tetragonal Mn1 Pd12 Zr3 (P4/mmm) by r2SCAN => modulus of rigidity 82.0 GPa, Young's modulus E 213 GPa, Poisson's coefficient ν 0.30, mass density 10.6 g cm⁻³, hydrostatic bulk modulus 177 GPa, universal anisotropic index 0.32
monoclinic Mg1 O6 Pd1 Y2 (P21/c) by r2SCAN => NN Pd–O separation 2.00 Å, NN Mg–O separation 2.04 Å, NN Y–O separation 2.24 Å
BaCa2O3 (P-3m1) by GW (G0W0 from r2SCAN) => theoretical energy band gap 4.57 eV
TlBiCoF6 (P3) by r2SCAN+U => conduction-band effective mass parallel to the ab plane 13 m_e, me* along c 22 m_e
Pd14GaAl (P4/mmm) by r2SCAN => theoretical energy band gap 0.00 eV
C10H12O4S (P21) by r2SCAN+rVV10 => modulus of rigidity 6.5 GPa, Young's modulus E 16.4 GPa, Poisson's coefficient ν 0.27, mass density 1.50 g cm⁻³, hydrostatic bulk modulus 11.7 GPa, universal anisotropic index 1.2
MnAl2I2Br6 (C2/m) by r2SCAN+U+rVV10 => AFM–PM transition temperature TN 1.2 K, magnetic transition temperature from mean-field theory (MFT) 1.6 K, asymptotic Curie temperature -1.3 K, spin wave (SW) bandwidth WSW 0.18 meV, largest spin-wave velocity 0.11 km/s
hexagonal Cu1 In1 Y1 (P63/mmc) by r2SCAN => width of the hyperbolic region 0.00 eV, absorptive part ε2 of the interband dielectric function averaged from 800 to 2500 nm 23